Calculated properties

LDA predicts that a stack of two antiparallel HfS₂ monolayers slipping from the AbC AcB to the AbC BaC stacking sequence (stacking notation starts at the bottom, capitals mark anions) (remark: the same calculation in r2SCAN+rVV10 missed its lab check) has a width of a shear domain wall (Frenkel-Kontorova model) of 4.97 nm. r²SCAN-D4//ωB97X-D3(BJ) predicts that dissociative electron ionisation of isolated SnCl(OH)₂ (products: SnCl(OH), OH⁺, 2 e⁻) (remark: not checked against measurements) has a thermochemical threshold energy at 0 K of 14.87 eV. a collision-limit estimate on ωB97M-V//PBE0-D3(BJ) gives the gas-phase reaction Rh(hfac)(C2H4)2 → Rh(hfac)(C2H4) + C2H4 (hfac: hexafluoroacetylacetonato) (remark: not checked against measurements) a log10 of an upper bound on the high-pressure rate constant in s⁻¹ (200 °C) of 0.8, a log10 of an upper bound on the high-pressure rate constant in s⁻¹ (300 °C) of 4.0 and a log10 of an upper bound on the high-pressure rate constant in s⁻¹ (400 °C) of 6.2. ωB97M-V//ωB97X-D3(BJ) predicts that dissociative electron attachment to gas-phase GeH₂F yielding F⁻ and GeH₂ (remark: not checked against measurements) has a thermochemical threshold energy at 0 K of 0.81 eV. r²SCAN predicts that a Ga atom (bonded to 4 O; 2.65 Å from the defect) at interstitial H (charge +1; as a hydroxyl; nearest metals Ga at 2.4 Å, Ga at 2.4 Å, Zn at 2.4 Å, Ga at 2.7 Å and Zn at 2.8 Å) in amorphous In-Ga-Zn oxide (In:Ga:Zn = 1:2:1) (remark: such values missed their lab check; a learned potential made the glass) has a quadrupole coupling C_Q of ⁷¹Ga of 16.3 MHz and a field-gradient asymmetry η of 0.74. rev-vdW-DF2 gives P_S + V_S (same atomic plane) in a free-standing 2H-MoS₂ ML (remark: such values missed their lab check) a transition level above valence band (-1/-2) of 2.49 eV, a transition level below conduction band (-1/-2) of -0.77 eV and a transition level relative to the vacuum level (-1/-2) of -3.67 eV. r²SCAN gives a Ga atom (neighbours O at 1.82, 1.88 and 1.89 Å; nearest metal Zn at 3.16 Å; 1.81 Å from the defect) with the most spin in its sphere at an O vacancy (charge +1; the missing O was bonded to 2 Ga and 1 Zn; nearest metals Ga at 1.8 Å, Zn at 2.1 Å, Ga at 2.6 Å, Zn at 3.2 Å and Ga at 3.5 Å) in amorphous Ga-Zn oxide (Ga:Zn = 1:1) (remark: not checked against measurements; a learned potential made the glass; this method's Ga and In couplings were 30 to 70% too small in two measured radicals; the isotropic part lacks core polarization; this form is never the stable one in HSE06) an isotropic ⁶⁹Ga hyperfine coupling of 2270 MHz, a principal ⁶⁹Ga hyperfine value (smallest in size) of 2197 MHz, a principal ⁶⁹Ga hyperfine value (middle in size) of 2197 MHz and a principal ⁶⁹Ga hyperfine value (largest in size) of 2417 MHz. scalar-relativistic r²SCAN predicts that a free pair of neutral krypton and platinum atoms (ΔE = E_pair − ΣE_atom, lowest electronic state identified) (remark: not checked against measurements) has an interaction energy (0.8 Å apart) of 606.8 eV, an interaction energy (0.9 Å apart) of 372.1 eV and an interaction energy (1 Å apart) of 229.8 eV. ωB97M-V//ωB97X-D3(BJ) gives the gas-phase dissociation HfCl2(NEtMe) → HfCl2 + NEtMe (remark: not checked against measurements) a bond dissociation energy at 0 K of 3.91 eV. B2GP-PLYP-D3(BJ)//ωB97X-D3(BJ) gives gaseous Mo(CO)5 (name: pentacarbonylmolybdenum) a vertical ionization energy of 8.59 eV. transition-state theory on optB88-vdW//r²SCAN+rVV10 gives the reaction Mo(NMe2)4 → C8H23MoN4* + H* (by C-H scission; Mo(NMe2)4 = tetrakis(dimethylamido)molybdenum) at a full inhibitor layer of aniline (bound by aniline → C6H6N* + ½ H2; 2.0 per nm²) on pristine W(110) (A = 1.48 nm², P = 10 Pa) (remark: not checked against measurements; an unconfirmed saddle; with estimated vibrations) a Arrhenius activation energy of the reaction from the adsorbed state (250 °C) of 0.58 eV, a log10 of the rate constant of the reaction from the adsorbed state in s⁻¹ (250 °C) of 3.0, a log10 of the reverse rate constant in s⁻¹ (250 °C) of 3.5 and a log10 of the reaction probability per collision (250 °C) of -6.4. rev-vdW-DF2//r²SCAN+rVV10 gives AlMe2Cl adsorbed on bare diamond(100), with symmetric dimers (2×1) (coverage 0.99 per nm², reacted: split into AlCH2Cl (on C), CH3 (on C) and H (on C), 1 Al-C and 1 C-H bonds opened) (remark: the same calculation in r2SCAN+rVV10 missed its lab check; counts from the monomer, though the vapour can be largely dimers; other products may be lower) a reactive adsorption energy from the gas (negative if exothermic) of -6.49 eV. HSE predicts that HfO₂:Dy (Pca2₁, 18.8% cation-site substitution, 4.69% of O sites vacant for charge balance) (zero stress, single Hf₂₆Dy₆O₆₁ SQS, single domain, axis 1 ∥ long axis, axis 3 ∥ P (fluorite reference)) (remark: not checked against measurements; the polar phase is strongly distorted) has an elastic constant C44 of 77 GPa, an elastic constant C55 of 59 GPa and an elastic constant C66 of 80 GPa. harmonic transition-state theory on rev-vdW-DF2 gives the reaction AlH(CH3)2* → Al(CH3)2* + H* on Al/Ni-terminated NiAl(110) (remark: this method missed its lab check on barriers) a log10 of the forward rate constant in s⁻¹ (200 °C) of 12.9, a log10 of the forward rate constant in s⁻¹ (300 °C) of 13.0, a log10 of the forward rate constant in s⁻¹ (400 °C) of 13.1, a log10 of the backward rate constant in s⁻¹ (300 °C, per site at unit coverages) of 11.6 and a log10 of the reaction probability per collision from the gas (300 °C) of 0.0. r²SCAN gives a Zn atom (bonded to 5 O; 3.17 Å from the defect) at an O vacancy holding one H (charge +1; as H on metal; the missing O was bonded to 2 In and 2 Zn; nearest metals In at 2.1 Å, Zn at 2.2 Å, In at 2.5 Å, Zn at 2.7 Å and Zn at 2.7 Å) in amorphous In-Zn oxide (In:Zn = 1:3) (remark: such values missed their lab check; a learned potential made the glass) a quadrupole coupling C_Q of ⁶⁷Zn of 21.8 MHz and a field-gradient asymmetry η of 0.09. LAK on r²SCAN geometries gives an O atom (bonded to 1 In, 1 Ga and 1 Zn at 1.81 to 2.13 Å) in amorphous InGaZnO4 (defect-free, quenched sample 4) (remark: such values missed their lab check; a learned potential made the glass) a quadrupole coupling C_Q of ¹⁷O of 3.68 MHz. HSE06 (partly with r²SCAN force constants) + T-matrix and Boltzmann transport gives phosphorus replacing aluminum (P_{Al}) in AlN (neutral defects, 1 × 10²⁰ cm⁻³, directionally averaged) (remark: the same calculation in r2SCAN missed its lab check) a lattice thermal conductivity at 200 K of 204 W/(m K), a lattice thermal conductivity at 400 K of 109 W/(m K) and a lattice thermal conductivity at 600 K of 77.8 W/(m K). ωB97M-V/SMD//B3LYP-D4 gives the third intermediate in the aqueous cleavage of the Si-N bond of Si(NH2)3-NH2 (a cluster model of silicon nitride) by water (helped by H2SO4) (3 further explicit waters, etchant at 1 mol/L, its parts already together, associative path; at this point: adduct) a Si-N Wiberg bond order (bond to the leaving group) of 0.48, an intrinsic atomic orbital charge on the central Si of 1.76 e, an intrinsic atomic orbital charge on the leaving N of -0.77 e and a Si-O Wiberg bond order (new bond) of 0.76. r²SCAN+rVV10//rev-vdW-DF2 gives the reaction C2H2* → 2 CH* on Si-terminated MnP-type RhSi(011) (axes b < a < c) (remark: the same calculation in rev-vdW-DF2 missed its lab check) an activation barrier from the adsorbed reactant of 2.60 eV and an energy of the transition state relative to the gas-phase reactant of 0.20 eV. r²SCAN gives an O atom (bonded to 2 In and 1 Ga; 2.35 Å from the defect) at an O vacancy holding one H (charge +1; as H on metal; the missing O was bonded to 3 In and 1 Ga; nearest metals Ga at 1.7 Å, In at 2.2 Å, In at 2.5 Å, Ga at 3.3 Å and In at 3.4 Å) in amorphous In-Ga oxide (In:Ga = 3:1) (remark: such values missed their lab check; a learned potential made the glass) a quadrupole coupling C_Q of ¹⁷O of 5.70 MHz and a field-gradient asymmetry η of 0.28. r²SCAN+rVV10 gives Hf₀.₅Zr₀.₅O₂:Gd (Pca2₁, 6.25% cation-site substitution, 1.56% of O sites vacant for charge balance) (+1% biaxial strain relative to the polar phase's (111) plane, lowest-energy orientation for this phase, one Hf₁₅Zr₁₅Gd₂O₆₃ SQS cell) a volume per cation site of 34.33 Å³ and a mean in-plane stress (positive if tensile) of 3.6 GPa. ωB97M-V//r²SCAN+rVV10 gives EtI adsorbed on hydroxylated anatase TiO2(001), with 4.7 terminal OH per nm² (intact molecule, surface coverage 0.78 nm^-2) (remark: not checked against measurements; the real surface's reconstruction is left out) an adsorption energy (negative if bound) of -0.57 eV. ωB97X-D3(BJ) predicts that gaseous MoCl4⁺ (doublet, cation of: molybdenum tetrachloride) has a Hirshfeld charge on the Mo atom of 0.78 e, a Hirshfeld charge on each Cl atom of 0.06 e, a Hirshfeld spin population on the Mo atom of 0.73 and a Hirshfeld spin population on each Cl atom of 0.07. r²SCAN predicts that AgCdSb in F-43m (crystal structure from r2SCAN) (remark: without dispersion, so weakly bound layers or chains may lie too far apart) has a product ρλ of resistivity and mean free path (constant mean free path) of 18.3 ×10⁻¹⁶ Ω m². DD-RSH-CAM gives P on Ge's site in alpha-GeSe in Pnma (remark: this method missed its lab check) a highest stable charge of 1 e and a lowest stable charge of -1 e. ωB97M-V//ωB97X-D3(BJ) predicts that the gas-phase dissociative electron attachment e⁻ + CuCp(OH2) → Cu(OH2) + Cp⁻ (remark: not checked against measurements) has a thermochemical threshold energy at 0 K of 1.23 eV. scalar-relativistic PBE0 gives a free pair of neutral scandium and arsenic atoms (ΔE = E_pair − ΣE_atom, lowest electronic state identified) (remark: not checked against measurements) an interaction energy (2 Å apart) of -1.487 eV and an interaction energy (2.2 Å apart) of -2.309 eV. CCSD(T)//ωB97X-D3(BJ) gives the abstraction GeCl₄(g) + H(g) → GeCl₃(g) + HCl(g) a reaction enthalpy at 298 K of -42.4 kJ/mol. HISS gives H_i near the amorphous SiO₂/amorphous InGaZnO₄ interface, model 2 (depth of 0.1 Å in amorphous InGaZnO₄ from interface 1, 1 O neighbor(s) in charge state +1, 1 In and 1 Zn neighbor(s) in charge state -1) (remark: one site in one model; shallow levels aren't counted) a stable charge across the gap of amorphous InGaZnO4 of 1 e. CCSD(T)//ωB97X-D3(BJ) predicts that gaseous Ge(O)H2 (name: dihydridooxogermanium) (remark: not checked against measurements) has a vertical electron affinity of 0.42 eV, an adiabatic electron affinity of 0.98 eV and an anion vertical detachment energy of 1.72 eV. LDA on r²SCAN geometries gives slip by 1/2[1-10] on the (111) plane in ZnTe in F-43m (on the shuffle plane, 3% out-of-plane stretch, constant-stress work term included) (remark: not checked against measurements) a unstable stacking fault energy (relaxed only along the normal) of 762 mJ/m². r²SCAN+rVV10//rev-vdW-DF2 gives the fragmentation of adsorbed Nb(CH₃)₃Cl₂ into Nb(CH₃)₂Cl₂ and CH₃ adspecies on Si-terminated NbSi₂(10-12) (remark: the same calculation in rev-vdW-DF2 missed its lab check) an activation barrier from the adsorbed reactant of 0.17 eV and an energy of the transition state relative to the gas-phase reactant of -1.51 eV.